{"compound": "titanium oxysulfate", "space_group": "C2/c", "method": "TASK", "theoretical VBM–CBM gap [eV]": 3.50}
{"compound": "Zr3Cr2Ga6", "space_group": "Pmmn", "system": "double counting: fixed, bands: pbesol, kelvin: 600", "method": "PBEsol+DMFT at 600 K with a fixed double counting, paramagnetic", "paramagnetic DMFT band gap [eV]": 0.0, "mass renormalisation factor within DMFT": 1.49, "DMFT-calculated electronic heat capacity coefficient per f.u. [mJ/(mol K²)]": 20.6, "maximum single-axis long-lived local moment of the paramagnetic phase from DMFT [μ_B]": 0.79, "largest instantaneous local magnetic moment along one axis from DMFT [μ_B]": 2.233}
{"compound": "anti-Ruddlesden-Popper Ba₄Sb₂O", "space_group": "I4/mmm", "method": "DFT-HSE06", "theoretical VBM–CBM gap [eV]": 1.16}
{"compound": "Ag1 I1 In2 Te3", "space_group": "Cm", "method": "the RPA on the volume (on r²SCAN's orbitals)", "V_RPA [Å^3/atom]": 36.15}
{"compound": "Er3Fe2Si3", "space_group": "Cmcm", "system": "(001) surface, no spin", "method": "DFT-PBEsol", "surface formation energy [J m⁻²]": 1.60}
{"compound": "K2NaYF6", "space_group": "Fm-3m", "method": "AFQMC on cohesion (with the RPA's size correction)", "auxiliary-field QMC cohesive energy E_coh [eV/atom]": 4.796, "ratio of the correlation contribution to the total cohesive energy [%]": 25}
{"compound": "Bi2 O6 S1 (201̄)", "space_group": "C2/c", "method": "DFT-r2SCAN", "surface formation energy [J m⁻²]": 0.48}
{"compound": "yttrium aluminum vanadium oxide (Y₃Al₃V₂O₁₂)", "space_group": "Ia3̄d", "method": "the filling of voids (a learned potential's choice of filling)", "incorporated Li content x (atoms/f.u.)": 0.5}
{"compound": "ZrP2Se6", "space_group": "R3", "method": "DFT-r2SCAN", "magnetization M [μB/atom]": 0.00}
{"compound": "Ge1 Sc2 Se1", "space_group": "R3̄m", "method": "DFT-r2SCAN", "D_calc [g/cm³]": 4.80, "decomposition energy ΔEd (compound minus competing phases) [meV/atom]": 1, "cohesive energy [eV/atom]": 5.04, "density of states at the Fermi level [per eV per atom]": 0.15}
{"compound": "AcBi3S6", "space_group": "P21/m", "system": "(100) surface", "method": "r²SCAN+rVV10", "surface formation energy [J m⁻²]": 0.46}
{"compound": "barium zirconium niobium oxide (Ba₃ZrNb₂O₉)", "space_group": "P3̄m1", "method": "DFT-HSE06", "theoretical VBM–CBM gap [eV]": 0.00}
{"compound": "Zr5Sn3O", "space_group": "P63/mcm", "method": "DFT-r2SCAN", "D_calc [g/cm³]": 7.74, "decomposition energy ΔEd (compound minus competing phases) [meV/atom]": 13, "cohesive energy [eV/atom]": 5.71, "density of states at the Fermi level [per eV per atom]": 0.55}
{"compound": "B1 Br3 K1", "space_group": "P2₁/c", "method": "DFT-r2SCAN", "ΔHf [eV/atom]": -1.12}
{"compound": "SrMg2N2", "space_group": "P-3m1", "method": "DFT-HSE06", "theoretical VBM–CBM gap [eV]": 2.96}
{"compound": "intermetallic Rh₃Sn", "space_group": "P6₃/mmc", "method": "DFT-r2SCAN", "modulus of rigidity (G) [GPa]": 82, "Young's modulus [GPa]": 218}